DFT results

Ge5Si8C (R3m) (under biaxial strain of -3% in the (0001) plane) was studied in DFT-LDA, where its D(E) averaged from about 0.4 eV below to about 0.4 eV above EF equals 0.103 states/eV per atom.
Within DFT-LDA, Fe3Co3PdNi5 (Pmm2) is found to have a D(E) averaged from about 0.4 eV below to about 0.4 eV above EF of 0.993 states/eV per atom, a spin polarization around the Fermi energy of -41.07 % and a max. atomic spin moment ms of 2.724 Bohr magnetons.